Computed values

| Crystal | Space group | Case | Functional | Remark | Result |
|---|---|---|---|---|---|
| MoNi3 | No. 166 | at the lattice parameters of MoPd3 | MACE-MPA-0 (machine-learned potential) | - | shear modulus (VRH average) 20.51 GPa; Young's modulus (Voigt–Reuss–Hill average) 48.56 GPa; C11 74.38 GPa; C12 35.82 GPa; C13 0.69 GPa; C33 36.56 GPa |
| Lu3NbO7 | No. 62 | - | mBEEF | doubtful: it includes the strain energy of another functional's geometry | enthalpy of formation -3.56 eV per atom |
| MnFeRhGe | No. 216 | ε_biax = -0.8% in the (111) plane | PBEsol | - | volume per atom 12.2 A^3/atom |
| TaNb6 | I4/mmm | +0.8% biaxial strain in the (001) plane | SG4 | - | mean density of states in a window of roughly ±0.2 eV centred on EF 1.560 states/eV per atom |